Computed values

substitutional F at the O site in a-InGaZnO with In:Ga:Zn = 1:3:2 by DD-PBE0 (remark: a learned potential made the glass; not checked against measurements; some of its traps are shallow in r2SCAN, and may ionise in a larger cell) → standard deviation over sites of the transition level (+1/-1) 0.17 eV
InGaZnO₄ [P2/m, #10], Ga and Zn ordered in rows by r²SCAN → top of the phonon bands (168-site supercell, without LO-TO splitting) 697 cm-1
amorphous 2:3:1 indium-gallium-zinc oxide, Zn atom (bonded to 4 O; to 5 O without the defect; 2.63 Å from the defect) at an O vacancy holding one H (charge -1; as H on metal; the missing O was bonded to 1 In, 2 Ga and 1 Zn; nearest metals Zn at 1.5 Å, Ga at 1.8 Å, Ga at 2.1 Å, Zn at 2.6 Å and In at 3.6 Å) by r²SCAN (remark: such values missed their lab check; a learned potential made the glass; metals trap two of the electrons, and in HSE06 such forms are almost never as stable as charge +1) → quadrupole coupling C_Q of ⁶⁷Zn 34.8 MHz, field-gradient asymmetry η 0.47
SrTiO₃(001) (tetragonal phase, SrO termination, no adsorbates), etch step CH3Cl(g) → CH3 (on 1 O and 1 Sr) + Cl (on 2 Sr) (CH3Cl breaking its C-Cl bond), 1.21 nm² cell by ωB97M-V//r2SCAN+rVV10 (remark: not checked against measurements) → activation barrier (from the adsorbed state) 1.35 eV, transition-state energy (relative to the separated reactants) 0.89 eV, reverse barrier 2.83 eV
organosilicate glass (SiCOH) with one methyl group to each Si (modelled as Si22C22O33H66), one Ne atom, at one cell's bottleneck, centred 1.44 Å from the nearest atom of the undisturbed glass, closest contact Ne to H 2.37 Å, at the transition state by r2SCAN+rVV10 (remark: the glass is a bond-switching model) → harmonic wavenumber of the guest with the glass held still (highest mode) 190 cm-1, harmonic wavenumber of the guest with the glass held still (2nd highest mode) 110 cm-1
non-crystalline Ga-Zn oxide of metal composition Ga:Zn = 2:1, O atom (bonded to 3 Ga; 3.99 Å from the defect) at interstitial H (charge -1; as H on metal; nearest metals Ga at 1.6 Å, Ga at 2.1 Å, Ga at 2.9 Å, Zn at 3.1 Å and Zn at 3.2 Å) by r²SCAN (remark: such values missed their lab check; a learned potential made the glass; usually not the lowest form at this charge; includes a lasting rearrangement of the glass) → quadrupole coupling C_Q of ¹⁷O 5.05 MHz, field-gradient asymmetry η 0.36
gas-phase dissociation ZnMe(O2CH)⁺ → Zn(O2CH) + CH3⁺ by ωB97M-V//ωB97X-D3(BJ) (remark: not checked against measurements) → dissociation energy at 0 K 3.06 eV
amorphous Ta₂O₅ with 4.7×10¹⁴ OH/cm², reaction Ru(acac)2(CO)2 → Ru(acac)(CO)2* + acac* (Ru(acac)2(CO)2 = bis(acetylacetonato)dicarbonylruthenium), 1.27 nm² cell, gas at 10 Pa by transition-state theory on rev-vdW-DF2//r2SCAN+rVV10 (remark: this method missed its lab check on sticking probabilities; crowded by its periodic images; from a constrained structure, not a true saddle; one patch of a glass that a learned potential made; the slab has a lower form; with estimated vibrations) → log10 of the rate constant of the reaction from the adsorbed state in s⁻¹ (250 °C) -6.0
perovskite-type CaTiO₃ incorporating 1 Y on the Ti sublattice and 1 H in the interstices per 8 formula units, lowest arrangement found, stress-free, space group P1, pseudocubic axes a ≤ b ≤ c by LDA (remark: the same calculation in r2SCAN+rVV10 missed its lab check; the cell is polar, so this may be a frozen ferroelectric's response) → soft-mode frequency along a 49 cm-1, soft-mode frequency along b 49 cm-1, soft-mode frequency along c 227 cm-1, soft-mode share of the ionic permittivity along a 0.36, soft-mode share of the ionic permittivity along b 0.60, soft-mode share of the ionic permittivity along c 0.14
monoclinic P21/c HfO₂ doped with 12.5% Ti on the cation sites, stress-free, one quasi-random Hf28Ti4O64 cell by HSE06 on r2SCAN+rVV10 geometries (remark: not checked against measurements) → highest filled level relative to the polar Pca21 phase's (aligned at the anions) 0.04 eV, lowest empty level relative to the polar Pca21 phase's (aligned at the anions) 0.05 eV
amorphous 1:3:6 indium-gallium-zinc oxide, O atom (of a hydroxyl; neighbours Ga at 1.93 Å (which has 5 O), Zn at 1.93 Å (4 O); H at 0.966 Å; 0.97 Å from the defect) at interstitial H (charge -1; as a hydroxyl; nearest metals Zn at 2.4 Å, Ga at 2.4 Å, Zn at 2.6 Å, Ga at 2.9 Å and Zn at 3.2 Å) by LAK on r2SCAN geometries (remark: such values missed their lab check; a learned potential made the glass; it may ionize in a larger cell; metals trap two of the electrons, and in HSE06 such forms are almost never as stable as charge +1; the sign means little, as η is near 1) → quadrupole coupling C_Q of ¹⁷O 7.20 MHz, field-gradient asymmetry η 0.95
IrAl [Pm3̄m, #221], substitutional ruthenium on the iridium site by r²SCAN → relaxation volume (216-site supercell) -1.4 Å³, distance from the defect atom to the nearest Al atom 2.57 Å, Bader charge of the Ru defect atom -1.92 e
clean (111) surface of copper, Sn atom (in Br2Sn; bonded to 2 Br, and to 3 Cu of the surface) of reacted SnBr4 (split into Br2Sn (on Cu) and 2 × Br (on Cu)), coverage 1.14 per nm² by r2SCAN+rVV10 (remark: other products may be lower) → shortest bond length Sn-Br 2.91 Å, longest bond length Sn-Br 2.92 Å, shortest bond length Sn-Cu (to the surface) 2.60 Å, longest bond length Sn-Cu (to the surface) 2.90 Å, height above the adsorbate-free surface's top heavy atom 2.3 Å
4H-SiC, substitutional fluorine on the carbon site, 4H polytype, charge +2, spin 1/2, on the quasi-cubic site of C, about Cs symmetry, nucleus: Si with 4 C at 1.87 to 1.89 Å, 3.08 Å from the atom with the most spin by HSE06 (remark: this charge is never the stable one; the isotropic part lacks core polarization) → isotropic ²⁹Si hyperfine coupling a -25.4 MHz, axial ²⁹Si hyperfine coupling b (A∥ = a + 2b) -0.71 MHz
adsorbate-free monoclinic HfO₂(1̄11) surface, ordered monolayer of the carboxylic acid C12H24O3 (R-COOH → RCOO* + H*, R = 11-hydroxyundecyl, H* on a surface anion), 2.29 molecules per nm², 1 per cell by rev-vdW-DF2 → number of gauche bonds in the tails 0 per cell, mean number of bonds to the surface 2 per molecule, mean bond length from the molecule's O to the surface's Hf 2.20 Å
methylated amorphous SiO2 (a model of SiOCH), with 2.8 Si-CH3 and 1.4 OH per nm², tetrakis(dimethylamido)hafnium adsorbed on a full inhibitor layer of acetic acid (bound by AcOH + OH* → C2H3O2* + H2O; 0.7 per nm²), 1.45 nm² cell by HSE06-D3(BJ)//r2SCAN+rVV10 (remark: not checked against measurements; one patch of a glass that a learned potential made; the slab may have a lower form) → molecular adsorption energy (negative if bound) -0.93 eV
wurtzite Al0.83Sc0.17N with Lu on 16.7% of the cation sites, stress-free, one quasi-random Al32Sc8Lu8N48 cell by HSE06 (remark: the same calculation in r2SCAN+rVV10 missed its lab check) → electromechanical coupling kt² 17.9 %
HfZrO4 [Cmmm], N on O's site, on the 4g site with 1 Hf + 2 Zr neighbours at a mean 2.10 Å by HSE06 → distance from the N atom to its nearest neighbour, O (charge +5) 1.24 Å, displacement of the N atom from the lattice site (charge +5) 1.97 Å, distance from the N atom to its nearest neighbour, Hf (charge 0) 2.14 Å, displacement of the N atom from the lattice site (charge 0) 0.01 Å
AuCd3 [P63cm], r2SCAN structure by r²SCAN → mean Fermi velocity 12.4 ×10⁵ m/s
aqueous [NbO(OH)₂(H₂O)₃]⁺ ion, distorted octahedral, singlet by B3LYP-D4/C-PCM with no outer waters → bond length from Nb to oxo 1.722 Å, bond length from Nb to hydroxide 1.919 Å, shortest bond length from Nb to water 2.240 Å, longest bond length from Nb to water 2.356 Å
a shorted capacitor of polar (Pca21) Hf0.5Zr0.5O2 (111) between Ru(0001) electrodes, 6 cation planes thick, ordered alloy, hcp Ru strained to fit the film, abrupt single-domain model, polarization counted from cubic fluorite, with W in place of all the outermost cations and 1 O added for each outermost cation at its top interface, polarized away from the top interface, at the interface that the polarization points toward by r2SCAN+rVV10 (remark: not checked against measurements; the film became distorted at an interface) → distance from the film's outermost cations to the electrode's first plane 2.80 Å, buckling of the electrode's first plane 0.16 Å, Bader charge of the nearer half of the electrode -0.76 e/nm², mean Bader charge of the film's outermost O -1.27 e, greatest height of the film's O beyond its outermost cations 0.79 Å
CaCu5-type YCu₅ [P6/mmm, #191], r2SCAN structure by HSE06 → product ρλ of resistivity and mean free path (constant mean free path, along a) 13.4 ×10⁻¹⁶ Ω m², product ρλ of resistivity and mean free path (constant mean free path, along c) 6.28 ×10⁻¹⁶ Ω m², product ρλ of resistivity and mean free path (constant mean free path, from the conductivity's mean over directions) 9.71 ×10⁻¹⁶ Ω m²
reaction Ti(CH3)2Cp2(g) + 2 SiH3CH3(g) → TiSi2(s) + 14/5 CpH(g) + 28/5 H2(g) by r2SCAN+rVV10//rev-vdW-DF2 (remark: this method missed its lab check, putting depositions too far uphill) → electronic reaction energy 3.64 eV, reaction free energy with each gas at 1 bar (200 °C) 0.01 eV, reaction free energy with each gas at 1 bar (300 °C) -0.62 eV, reaction free energy with each gas at 1 bar (400 °C) -1.24 eV
MoO₂Cl₂ adsorbed at the bare (101̄0) facet of GaN, coverage 1.01 per nm², reacted: split into MoO2Cl (on Ga and N) and Cl (on Ga), 1 Mo-Cl bond opened by r2SCAN+rVV10 (remark: not checked against measurements; other products may be lower) → reactive adsorption energy from the gas (negative if exothermic) -3.60 eV